Simulation summary

Zn₂CdTe₃ in Cmc2₁, neutral Cd_Zn, 36-atom simulation cell, with respect to the elemental phases | DFT-HSE06 (remark: doubtful: it includes the strain energy of another functional's geometry) | formation energy: 0.15 eV
Ga₄NP₂Sb in Pmm2, neutral V_Ga (next to 4 P), 32-atom simulation cell, with respect to the elemental phases | MACE-MPA-0 (machine-learned potential) | formation energy: 2.51 eV
Ga6As5Sb in P3m1, neutral Ga vacancy (site 6 of 6), 36-atom cell, from the pure elements | DFT-PBEsol (remark: doubtful) | formation energy: 2.98 eV
CaRu₂BGe₂ in P4/mmm, neutral Ca_Ru, 24-atom simulation cell, with respect to the elemental phases | DFT-HSE06 (remark: doubtful: it includes the strain energy of another functional's geometry) | formation energy: 3.46 eV
CaMg₂MnSe₄ in Fmmm, neutral V_Ca, 32-atom simulation cell, with respect to the elemental phases | DFT-PBEsol | formation energy: 3.89 eV
InGa₂Al₂N₅ in Imm2, neutral Oᵢ, 30-atom simulation cell, with respect to the elemental phases | DFT-PBEsol | formation energy: 1.05 eV
Sc6ZrSe8 in I4/mmm, neutral Zr interstitial, 30-atom cell, from the pure elements | DFT-r2SCAN (remark: doubtful) | formation energy: 0.61 eV
PaP₂ in P4/nmm, neutral V_P (8-fold site), in the phosphorus-rich limit, using a cell of 24 atoms | DFT-HSE06 (remark: doubtful: it includes the strain energy of another functional's geometry) | formation energy: 1.70 eV
Sr2IrPdO6 in P-1, neutral Sr vacancy, 30-atom cell, from the pure elements | r2SCAN+D3(BJ) (remark: doubtful: it includes the strain energy of another functional's geometry) | formation energy: 8.31 eV
Pd8As2P in P-1, neutral As vacancy, 33-atom cell, from the pure elements | DFT-r2SCAN | formation energy: 1.84 eV
Ti₆In₂N in P3̄m1, neutral Oᵢ, 27-atom simulation cell, with respect to the elemental phases | DFT-PBEsol | formation energy: -3.65 eV
Ba₅Sb₃ in P6₃/mcm, neutral V_Sb, in the antimony-rich limit, using a cell of 32 atoms | MACE-MPA-0 (machine-learned potential) | formation energy: 3.29 eV
Mg₇In in Fm3̄m, neutral V_In, in the magnesium-rich limit, using a cell of 64 atoms | DFT-HSE06 (remark: doubtful: it includes the strain energy of another functional's geometry) | formation energy: 0.86 eV
Pt₅CuP in P4/mmm, neutral V_Pt (12-fold site), 28-atom simulation cell, with respect to the elemental phases | DFT-r2SCAN | formation energy: 1.11 eV
Cs2AgPbCl6 in I4/m, neutral Pb vacancy, 40-atom cell, from the pure elements | DFT-r2SCAN (remark: doubtful) | formation energy: 3.96 eV
Ge5Si7 in P2, neutral Si vacancy (site 3 of 5), 48-atom cell, Ge-rich | AM05 (remark: doubtful: it includes the strain energy of another functional's geometry) | formation energy: 2.86 eV
MgCd₂ZnO₄ in P2/m, neutral V_O (next to 3 Cd, 1 Mg and 2 Zn), 32-atom simulation cell, with respect to the elemental phases | DFT-PBEsol | formation energy: 3.10 eV
Tl₂SiSe₃ in P1̄, neutral V_Se (site 1 of 3), 36-atom simulation cell, with respect to the elemental phases | DFT-PBEsol | formation energy: 1.81 eV
Ca₂InBi₅ in I4/mmm, neutral V_Bi (next to 8 Bi and 4 Ca), 32-atom simulation cell, with respect to the elemental phases | PET-OMAD-S (machine-learned potential) | formation energy: 0.47 eV
V₂Ru₃Ir₃ in P6̄m2, neutral Vac_Ru, 24-atom simulation cell, with respect to the elemental phases | mBEEF (remark: doubtful: it includes the strain energy of another functional's geometry) | formation energy: 2.53 eV
TiNbCSn in P3̄m1, neutral Ti_Nb, 32-atom simulation cell, with respect to the elemental phases | r2SCAN+SOC (remark: doubtful: it includes the strain energy of another functional's geometry) | formation energy: -0.74 eV
In₆N₃PAs₂ in Cm, neutral In_As (site 2 of 2), 36-atom simulation cell, with respect to the elemental phases | optB88-vdW (remark: doubtful: it includes the strain energy of another functional's geometry) | formation energy: 1.87 eV
Ti₄CrCN₄ in R3m, neutral Cᵢ, 40-atom simulation cell, with respect to the elemental phases | r2SCAN+rVV10 (remark: doubtful: it includes the strain energy of another functional's geometry) | formation energy: 5.54 eV
Pd6CuIn5 in C2/m, neutral In vacancy (site 1 of 3), 24-atom cell, from the pure elements | DFT-r2SCAN (remark: doubtful) | formation energy: 1.73 eV